Simulation summary

According to LDA, SiNb3C2N2 (P-6m2, hexagonal) has a N(E) within ~0.2 eV of EF of 0.344 states/eV per atom. According to LDA, InBAs2 (P-4m2, tetragonal) (+4.5% biaxial strain parallel to (001), zero out-of-plane strain) has a N(E) within ~0.2 eV of EF of 0.044 states/eV per atom, an elastic strain energy of 41.24 meV atom⁻¹ and an avg. in-plane stress (+ = tension) of 6.788 GPa. At the PBE level, La2Ti3AuSi4 (P-4m2, tetragonal) (same cell size and shape as La2Mn3AuSi4) shows a N(E) within ~0.2 eV of EF of 0.797 states/eV per atom. At the PBEsol level, Co2AgAl3 (Cm, monoclinic) (at 4.5 gigapascals) shows a N(E) within ~0.2 eV of EF of 0.528 states/eV per atom. According to r2SCAN, Mn4GaAlB4 (C2/m, monoclinic) has a N(E) within ~0.2 eV of EF of 0.622 states/eV per atom, a degree of spin polarisation around EF of -39.93 % and a max. atomic spin moment ms of 2.374 μB. According to PBE+SOC, NbTaSi4 (F222, orthorhombic) has a N(E) within ~0.2 eV of EF of 0.306 states/eV per atom. At the PBE level, Ag2NiSn (Pmmn, orthorhombic) shows a N(E) within ~0.2 eV of EF of 0.424 states/eV per atom. According to RPBE, Hf3Co3Ge2Si (P-6, hexagonal) has a N(E) within ~0.2 eV of EF of 0.615 states/eV per atom, a degree of spin polarisation around EF of 5.23 % and a max. atomic spin moment ms of 0.232 μB.